DFT results

Within HSE06 on r2SCAN geometries, an O atom (bonded to 2 Ga and 1 Zn; 3.29 Å from the defect) at an O vacancy (charge 0; the missing O was bonded to 2 Ga and 1 Zn; nearest metals Ga at 2.3 Å, Zn at 2.7 Å, Ga at 3.1 Å, Ga at 3.2 Å and Zn at 3.5 Å) in non-crystalline InGaZnO<sub>4</sub> (remark: such values missed their lab check; a learned potential made the glass; includes a lasting rearrangement of the glass) is found to have a quadrupole coupling C_Q of ¹⁷O of 6.06 MHz.